- orthorhombic Ni2NbTeSe (No. 62): r2SCAN+rVV10 interband ε2 (3 eV) 12, interband ε2 (5 eV) 6.7
- La4N2Te3 (C2/m): HSE06 hybrid DFT theoretical least direct gap 1.85 eV, theoretical band gap with spin-orbit coupling 1.25 eV, theoretical least direct gap with spin-orbit coupling 1.71 eV
- tetragonal AuCuTiZr (No. 99): r2SCAN meta-GGA quadrupole coupling size (Ti) 12.6 MHz, highest NQR line (Ti) 2.70 MHz, field gradient Vzz (Cu) -1.60 ×10²¹ V/m², field gradient's asymmetry (Cu) 0.00, quadrupole coupling size (Cu) 8.51 MHz, highest NQR line (Cu) 4.26 MHz
- CoPdIn2 (P4/mmm): r2SCAN meta-GGA absorption of a small sphere in water (400 to 700 nm) 16 μm²/μm³, absorption of a small sphere in water (700 to 1350 nm) 9.5 μm²/μm³
- tetragonal Ca2Rb2CsBr7 (No. 139): r2SCAN+rVV10 quadrupole coupling size (Rb) 7.00 MHz, highest NQR line (Rb) 3.50 MHz, field gradient Vzz (Ca) -0.44 ×10²¹ V/m², field gradient's asymmetry (Ca) 0.00, quadrupole coupling size (Ca) 0.429 MHz, highest NQR line (Ca) 0.092 MHz
- orthorhombic ordered Hf0.5Zr0.5Ir (No. 63): r2SCAN meta-GGA energy of formation -0.99 eV per atom
- hexagonal NiBe3KF9 (No. 188): r2SCAN+U net moment 0.00 μB per atom
- cubic tricopper silicide (No. 225): r2SCAN meta-GGA elastic constant (C11) 161 GPa, elastic constant (C12) 163 GPa, elastic constant (C44) 102 GPa
- monoclinic Bi2NdCs3Te6 (No. 12): r2SCAN+rVV10 (remark: 4f levels left out) energy above hull 6 meV/atom, density 5.86 g/cm³, formation energy with spin-orbit coupling -1.008 eV/atom
- Ti5VC4 (C2/m): r2SCAN meta-GGA (remark: metallic, and in good metals electrons carry most of the heat) electronic thermal conductivity by Wiedemann Franz at 300 K 9.4 W/(m K), bulk over shear modulus 2.15, longitudinal sound speed 8.01 km/s, transverse sound speed 4.29 km/s, mean sound speed 4.79 km/s, Debye temperature 628 K, minimum lattice thermal conductivity 1.8 W/(m K)
- orthorhombic ordered RhSb0.5As0.5 (No. 31): r2SCAN meta-GGA colour CIELAB (L*) 77, colour CIELAB (a*) 0.00, colour CIELAB (b*) 5, colour CIELAB (C*) 5
- cubic Sn3Sb4 (No. 215): r2SCAN+rVV10 gap slope with pressure -91.0 meV/GPa, theoretical gap slope with log volume 3.15 eV, theoretical least direct gap slope with log volume 2.30 eV, hydrostatic bulk modulus 34.6 GPa
- Ca5In2Sn (I4/mcm): r2SCAN meta-GGA plasma frequency 2.14 eV, rms Fermi velocity 3.09 ×10⁵ m/s, resistivity times mean free path 37.3 ×10⁻¹⁶ Ω m², lowest plasma frequency 1.96 eV, highest plasma frequency 2.46 eV, resistivity times mean free path along best axis 29.6 ×10⁻¹⁶ Ω m²
- (C8H14N2)Cl2 (P-1): r2SCAN+rVV10 energy above hull 112 meV/atom, cohesive energy 4.39 eV/atom, density 1.47 g/cm³
- tetragonal SnZr2Mg (No. 139): r2SCAN meta-GGA resistivity times mean free path along worst axis 37.8 ×10⁻¹⁶ Ω m²
- monoclinic Hf2UCa3N6 (No. 12): r2SCAN meta-GGA states at Fermi level with spin-orbit coupling 0.27 per eV per atom